Computed values

HgAs2 [C2/m]
functional: r2SCAN+rVV10
enthalpy of formation: 0.02 eV per atom